DFT results

monoclinic Ge₂SbO₆ (C2/c) / DFT-r2SCAN / dNN(Ge–O): 1.74 Å / dNN(Sb–O): 2.01 Å
hexagonal Sc₂HfZn₆ intermetallic (P6/mmm) / DFT-r2SCAN / closest Zn–Zn contact distance: 2.48 Å / dNN(Hf–Zn): 2.94 Å / dNN(Sc–Zn): 2.94 Å
Ca2Ir3PtGe4 (P-4m2) / DFT-r2SCAN / dNN(Ir–Ge): 2.44 Å / dNN(Pt–Ge): 2.52 Å / dNN(Ca–Ir): 3.19 Å
monoclinic TlGeF₅ (C2/c) / DFT-r2SCAN / dNN(Ge–F): 1.76 Å / dNN(Tl–F): 2.82 Å
triclinic Ta₂Se₃S₆ (P1̄) / r2SCAN+rVV10 / dNN(Se–S): 2.22 Å / dNN(Ta–S): 2.31 Å / closest Se–Se contact distance: 2.32 Å
orthorhombic potassium tetrathiomolybdate (K₂MoS₄) (Pnma) / r2SCAN+rVV10 / dNN(Mo–S): 2.18 Å / dNN(K–S): 3.11 Å
triclinic lithium niobium oxide Li₇Nb₈O₂₄ (P1) / DFT-r2SCAN / dNN(Nb–O): 1.84 Å / dNN(Li–O): 1.98 Å
trigonal potassium gallium aluminum iodide KGaAl₂I₈ (P3̄) / r2SCAN+rVV10 / dNN(Al–I): 2.54 Å / dNN(Ga–I): 3.22 Å / dNN(K–I): 4.20 Å
Pd2PtAu2 (R-3m) / DFT-r2SCAN / dNN(Pd–Pt): 2.77 Å / closest Au–Au contact distance: 2.82 Å
TaNbS4 (P-6m2) / r2SCAN+rVV10 / dNN(Ta–S): 2.47 Å / dNN(Nb–S): 2.48 Å
TlSr2NdCu2O7 (Pmm2) / DFT-r2SCAN / dNN(Cu–O): 1.92 Å / dNN(Tl–O): 2.10 Å / dNN(Nd–O): 2.47 Å / dNN(Sr–O): 2.51 Å
cubic Sc₃In intermetallic (Pm3̄m) / DFT-r2SCAN / dNN(Sc–In): 3.20 Å / closest Sc–Sc contact distance: 3.20 Å
triclinic C₁₀H₁₂Br₂O₂ (P1̄) / r2SCAN+rVV10 / dNN(C–H): 1.08 Å / dNN(C–O): 1.36 Å / closest C–C contact distance: 1.39 Å / dNN(C–Br): 2.01 Å
orthorhombic Ca₂ZnBi₂ intermetallic (Cmc2₁) / r2SCAN+rVV10 / dNN(Zn–Bi): 2.78 Å / dNN(Ca–Bi): 3.17 Å
Ti4Ru3Ga (P4/mmm) / DFT-r2SCAN / dNN(Ti–Ru): 2.63 Å / dNN(Ti–Ga): 2.72 Å
monoclinic C₁₀H₂₂N₄O₁₀ (C2) / r2SCAN+rVV10 / dNN(H–O): 0.97 Å / dNN(H–N): 1.03 Å / dNN(C–H): 1.08 Å / dNN(C–O): 1.25 Å / closest C–C contact distance: 1.39 Å